[SevenNet-l3i5 (machine-learned potential)] Al8AsP7 [P3m1]: ΔHf = -0.62 eV/atom
[PBE] manganese(II) phosphide [C2/m], neutral missing Mn atom (11-fold site), 30-atom cell, P-rich: defect formation enthalpy ΔHf = 0.26 eV
[PBE] zinc metastannate(100) slab [C2/m], 10.4 Å film: valence band maximum below the vacuum level = 6.74 eV
[PBEsol] MgTaNbO6 [P-421m], neutral Nb-on-Ta antisite, 36-atom cell, from the pure elements: defect formation enthalpy ΔHf = 0.61 eV
[PBE] Zr2TiSiO8 [I-4m2]: hole conductivity effective mass (directional harmonic mean) = 4.308 m₀, Hill shear modulus = 71.42 GPa, VRH Young's modulus = 190.9 GPa, C11 = 335.5 GPa, C12 = 81.91 GPa, C13 = 134.7 GPa
[PBE+D3(BJ)] SnGeS4 [P3m1], substitutional In on the Sn site, 1 in 4: total spin magnetic moment of the cell = 0.943 Bohr magnetons, maximum site-projected spin moment = 0.073 Bohr magnetons
[SevenNet-0 (machine-learned potential)] ScSbSeTe2, neutral antisite Se on the Sb sublattice in a sheet, 35-atom cell, from the pure elements: defect formation enthalpy ΔHf = 0.92 eV
[PBE+D3(BJ)] Sn3S5Se [P3m1], substitutional As on the S site (site 1 of 5), 1 in 20: a-axis length = 3.691 Å, cell length c = 17.73 Å, average nearest-neighbor distance at the 3-coordinate dopant site = 2.705 Å, relative variation of the volume per atom = 0.333 %
[MACE-MPA-0 (machine-learned potential)] CoFe [Cmmm], neutral missing Fe atom, 32-atom cell, Co-rich: defect formation enthalpy ΔHf = 1.85 eV
[PBE+D3(BJ)] MoSeTe [P-3m1], ultrathin sheet, 4 layers: EA = 3.69 eV
[PBEsol] Cu3AgI4 [P-43m], substitutional Zn on the Ag site, 1 in 4: a-axis length = 6.110 Å, average nearest-neighbor distance at the 4-coordinate dopant site = 2.827 Å, relative variation of the volume per atom = 0.680 %
[LDA] EuRu4P12 [Im-3], substitutional Os on the Ru site, 1 in 8: a-axis length = 7.976 Å, average nearest-neighbor distance at the 6-coordinate dopant site = 2.336 Å, relative variation of the volume per atom = 0.198 %
[PBEsol] MnNbC2 [P6_3/mmc]: ΔHf = -0.04 eV/atom
[r2SCAN] Y4Sc2InGaN8 [Cm] (remark: doubtful: it includes the strain energy of another functional's geometry): ΔH_mix relative to Y2ScInN4 (C2/m) and Y2ScGaN4 (C2/m) = 3.398 meV/atom
[PBEsol] Sr2TiTaO6 [I4/m], Zr substituting for Ta, 1 in 4: a-axis length = 5.594 Å, cell length c = 7.992 Å, average nearest-neighbor distance at the 6-coordinate dopant site = 2.070 Å, relative variation of the volume per atom = 0.727 %
[r2SCAN] TaNbWP3 [P3m1], Pb substituting for Ta, 1 in 4: DOS near EF (about ±0.4 eV) = 0.421 states/eV per atom
[PBE] NaAgSc2Te2Se2 [P4/mmm]: DOS near EF (about ±0.4 eV) = 0.309 states/eV per atom
[PBEsol] InBP2 [P3m1], neutral In-on-B antisite, 36-atom cell, from the pure elements: defect formation enthalpy ΔHf = -0.87 eV
[r2SCAN+D3(BJ)-ATM] TiMoAl6(010) slab [C2/m], 9.5 Å film: WF = 4.40 eV
[PBE] AuTl2 [I4/mcm]: DOS near EF (about ±0.4 eV) = 0.435 states/eV per atom
[PBE] B1 lead(II) sulfide, substitutional As on the S site, 1 in 16: a-axis length = 6.001 Å, average nearest-neighbor distance at the 6-coordinate dopant site = 2.974 Å, relative variation of the volume per atom = -0.584 %
[rVV10] HfZr2S2Se2Te2 [C2], substitutional Ti on the Zr site (site 1 of 2), 1 in 6: substitutional energy = 0.82 eV
[SevenNet-0 (machine-learned potential)] CsCl-type BeNi(110) slab, 9.1 Å film: E_surf = 2.10 J/m^2
[PBE] Ge2STe [Cm], substitutional In on the Ge site (site 1 of 2), 1 in 18 (remark: doubtful: it includes the strain energy of another functional's geometry): substitutional energy = -0.05 eV